DFT results

Li5NCl2 (space group R-3m), C substituting for N, 1 in 4; GGA-PBEsol; a: 3.625 Å; c-axis lattice parameter: 28.63 Å; average distance from the impurity site to the 8 nearest atoms: 2.130 Å; change in cell volume per atom: 2.053 %
In4Se3S (space group Pm-3m); SCAN (remark: doubtful: it includes the strain energy of another functional's geometry); E_form: -0.48 eV/atom
BiSbSeTe2 (space group P2/m); r²SCAN; calculated widest band gap in the vicinity of the Fermi level: 0.320 eV; calculated energy gap between occupied and unoccupied states: 0.320 eV
SnGeSi2O8 (space group P-1); GGA-PBEsol; static dielectric constant ε0: 14.2
Ni2B (space group I4/mcm); GGA-PBE (remark: doubtful: it includes the strain energy of another functional's geometry); E_form: -0.28 eV/atom [lab value: formation enthalpy -63.8 kJ/mol (tetragonal, 298 K)]
W2CuLi2O8 (space group P-1), N-for-O substitution (next to 1 Li and 1 W), doped with 6.25% nitrogen; GGA-PBEsol; total magnetic moment per cell: 1 μ_B; maximum spin magnetic moment on a single atom: 0.362 μ_B
Zn2Ba (space group Imma), Ca-for-Ba substitution, 1-in-8 replacement; GGA-PBE; a: 5.000 Å; unit-cell parameter b: 8.074 Å; c-axis lattice parameter: 7.808 Å; average distance from the impurity site to the 18 nearest atoms: 3.706 Å; change in cell volume per atom: -8.639 %
Ta2Na3SbO9 (space group P-3m1); SevenNet-l3i5 (machine-learned potential); bulk modulus B0: 186 GPa
β-GaSe, atomically thin sheet, 4-layer slab; LAK; ionization potential: 5.52 eV [lab value: GaSe (phase not stated): ionisation energy 5.4 eV]
AlGaInN3 (001) surface (space group P2_1), 9.8 Å thin film; PBE0@PBE; calculated Eg^dir: 3.490 eV
Ge2BiSbTe5 (space group Cm); GGA-PBEsol; E_form: -0.08 eV/atom
PtMn3 (10-10) surface (space group P6_3/mmc), 8.9 Å thin film; GGA-PBE (remark: doubtful: it includes the strain energy of another functional's geometry); surface energy per unit area: 2.60 J m⁻²
RhCuAl2 (space group P4/mmm), (110) surface, 6.3 Å film; RPBE; mean density of states in a window of roughly ±0.2 eV centred on EF: 0.444 states/eV per atom
Li2Pt3 (space group C2/m); optB88-vdW (remark: doubtful); mean density of states in a window of roughly ±0.4 eV centred on EF: 0.445 states/eV per atom
Ag (space group Fm-3m), substitutional Au dopant, 1-in-27 replacement; r²SCAN (remark: doubtful); mean density of states in a window of roughly ±0.4 eV centred on EF: 0.274 states/eV per atom
FeNi4 (space group C2/m), Ag substituting for Ni, 1 in 24; r²SCAN (remark: doubtful: it includes the strain energy of another functional's geometry); ΔE_sub: 1.31 eV